DFT results

crystal  space group  case  functional  remark  result
native cobalt oxide, modelled as wurtzite CoO(0001) with 5.7 bridging OH/nm²  -  reaction Hf(NEtMe)4 → Hf(NEtMe)3* + NEtMe* (with further changes of bonds; Hf(NEtMe)4 = tetrakis(ethylmethylamido)hafnium), surface cell area 1.40 nm²  optB88-vdW//r2SCAN+rVV10  r2SCAN+rVV10 missed its lab check on barriers; a higher saddle may lie on the way; this method nearly closes the oxide's gap  transition-state energy (relative to the separated reactants) -1.75 eV
Si(100)-2×1 surface with one NH2 and one H per dimer and all NH2 groups aligned on one side of the row  -  reaction N-H* + SiH(NMe2)3 → N-SiH(NMe2)2* + HNMe2 (first ligand exchange), cell area 1.18 nm²  rev-vdW-DF2//r2SCAN+rVV10  r2SCAN+rVV10 missed its lab check on barriers  activation barrier (from the adsorbed state) 1.14 eV; transition-state energy (relative to the separated reactants) 0.54 eV; reverse barrier (from the adsorbed products) 1.26 eV; overall barrier (largest rise from any state to a later one, desorption included) 1.14 eV
an isolated pair of neutral Co and Sr atoms  -  lowest electronic state found, classical scattering by the repulsive part of the potential, by centre-of-mass energy  scalar-relativistic LDA  not checked against measurements  momentum-transfer cross section (at 100 eV) 3.59 Å²; momentum-transfer cross section (at 300 eV) 2.33 Å²; momentum-transfer cross section (at 1000 eV) 1.33 Å²; momentum-transfer cross section (at 3000 eV) 0.688 Å²
amorphous Al2O3 surface with an OH density of 7.2 nm⁻²  -  GaCl3 adsorbed, surface cell area 1.11 nm²  rev-vdW-DF2//r2SCAN+rVV10  not checked against measurements; includes a surface proton's move; one patch of a glass that a learned potential made; the slab has a lower form  molecular adsorption energy (negative if bound) -1.87 eV
gaseous Sn(iPr)(NMe2)⁺  -  doublet, cation of: (dimethylamido)(isopropyl)tin  ωB97X-D3(BJ)  -  Sn-C distance (center to ligand) 2.415 Å; Sn-N distance 1.969 Å; C-Sn-N angle 104 degrees
silicon solute at the Σ5 (310)[001] coincidence-site-lattice symmetric tilt boundary in bcc molybdenum  -  area per solute atom of 0.78 nm²  RPBE  only its sign in r2SCAN was checked against measurements  Rice-Wang change in the work of separation per solute atom (negative if embrittling) (solute at its most stable site on either fracture surface) -0.95 eV
zincblende GaP  F-43m  phosphorus vacancies, charge state +1  PBEsol (partly with r2SCAN force constants) + T-matrix  not checked against measurements; the defect's scattering is probably a little low; a weak resonance can come from the cell's size; a lower structure may have been missed; this charge state may not be the stable one; rough, as an atom is too loosely held to be harmonic  resonant phonon-scattering frequency 0.86 THz
SiCl2N(CH3)2(ads) → SiClN(CH3)2(ads) + Cl(ads) on Si-terminated C54-phase TiSi2(111)  -  -  r2SCAN+rVV10//rev-vdW-DF2  not checked against measurements  reaction energy (each species adsorbed separately) 0.41 eV
Si0.25Ge0.75(001)-(2×1) at the Si in-plane lattice parameter (ε = −3.0%), otherwise clean  -  reaction H* + H* → H2(g) (recombinative desorption) at the two atoms of one dimer (Si-H and Si-H), 2.36 nm² supercell  rev-vdW-DF2//r2SCAN+rVV10  not checked against measurements; one random arrangement of the alloy  reaction energy (to the separated products) 1.66 eV; reaction energy (to the adsorbed products, before desorption) 1.59 eV; desorption energy of the gaseous product 0.07 eV
polar o-Hf0.5Zr0.5O2 co-doped on the cation sublattice with Al (6.25%) and W (3.12%)  -  at zero stress, single quasirandom Zr15Hf14Al2WO64 supercell without domain walls, tensor axes: 1 long axis, 3 along P (P = 0 in fluorite)  GGA-PBEsol  not checked against measurements  piezoelectric constant e33 -1.78 C/m²; piezoelectric constant e31 -2.47 C/m²; piezoelectric constant e32 -1.87 C/m²; piezoelectric constant e15 -0.43 C/m²; piezoelectric constant e24 0.78 C/m²
layered hexagonal (held flat) AlN with Ca on 4.17% of the cation sites and O on 4.17% of the anion sites  -  stress-free, one quasi-random Al46Ca2N46O2 cell  GGA-PBEsol  not checked against measurements  energy relative to the wurtzite phase 176.8 meV per formula unit
the gas-phase reaction Hacac → CH3C(O)CHCCH2 + H2O  -  Hacac: acetylacetone (enol)  ωB97M-V//PBE0-D3(BJ)  not checked against measurements  reaction enthalpy at 298 K 169.2 kJ/mol